RbIrTe2 (rubidium iridium telluride) in R-3m, (11-20)-oriented surface, 8.2 Å film by r2SCAN meta-GGA → mean distance to the nearest neighbour 2.854 Å, distance between the film's outermost nuclei 7.466 Å, shortest distance between two atoms 2.547 Å
Y3RuIn3Ge2 (yttrium ruthenium indium germanide) in P-62m, (10-10)-oriented surface, 6.3 Å film by r2SCAN meta-GGA → mean distance to the nearest neighbour 2.835 Å, distance between the film's outermost nuclei 4.852 Å, shortest distance between two atoms 2.748 Å
Hf2ZrN (hafnium zirconium nitride) in Cmmm, (100)-oriented surface, 4.8 Å film by r2SCAN meta-GGA → mean distance to the nearest neighbour 2.244 Å, distance between the film's outermost nuclei 2.844 Å, shortest distance between two atoms 2.193 Å
Y3Ag2Al intermetallic in P4/mmm, (110)-oriented surface, 10.1 Å film by r2SCAN meta-GGA → mean distance to the nearest neighbour 3.034 Å, distance between the film's outermost nuclei 7.699 Å, shortest distance between two atoms 2.976 Å